Simulation summary

At the optB88-vdW//rev-vdW-DF2 level, HCOOH* → COOH* + H* on ethylbenzene-precovered Ru(0001) (1.3 molecules/nm²) (1.59 nm² cell, PhEt: ethylbenzene) (remark: not checked against measurements) shows a ΔE_rxn (species adsorbed separately) of -0.98 eV.